bare TiN(100) slab, reaction Ru(tmm)(CO)3 → Ru(tmm)(CO)2* + CO* (Ru(tmm)(CO)3 = tricarbonyl(trimethylenemethane)ruthenium) at a full inhibitor layer of 1-hexyne (bound by BuCCH → C6H9* + ½ H2; 5.6 per nm²), 1.78 nm² periodic slab, gas held at 10 Pa / transition-state theory on optB88-vdW//r2SCAN+rVV10 (remark: not checked against measurements; a higher saddle may lie on the way; a spectator ligand has slipped on or left its metal; an unconfirmed saddle; the inhibitors move aside, over an unknown barrier; with estimated vibrations) / log10 of the reverse rate constant in s⁻¹ (250 °C) 3.1
clean W(110), reaction C2H5O* + H2 → EtOH + H* at a full inhibitor layer of ethanol (bound by EtOH → C2H5O* + ½ H2; 6.7 per nm²), 1.48 nm² periodic slab, gas held at 10 Pa / transition-state theory on rev-vdW-DF2//r2SCAN+rVV10 (remark: r2SCAN+rVV10 missed its lab check on layers' densities and losses; a barrierless path may exist; the saddle may be that of another motion) / log10 of the reverse rate constant in s⁻¹ (250 °C) 11.7 / log10 of the reaction probability per collision (250 °C) -6.5